First-principles data

## Eu3AuO6 in P-1
r²SCAN results
occupation n_5d per Eu atom: 1.2
Eu 5d-band center vs. VBM (occupied states): -3.12 eV
occupation n_4f per Eu atom: 6.2
Eu 4f-band center vs. VBM (occupied states): -1.23 eV
occupation n_5d per Au atom: 8.7
Au 5d-band center vs. VBM (occupied states): -4.55 eV

## BaMgSnAs2 in Cmc21
r2SCAN+rVV10 results
occupation n_5p per Ba atom: 6.0
Ba 5p-band center vs. VBM (occupied states): -13.43 eV
occupation n_5s per Sn atom: 1.7
Sn 5s-band center vs. VBM (occupied states): -6.35 eV
occupation n_5p per Sn atom: 2.4
occupation n_4s per As atom: 1.7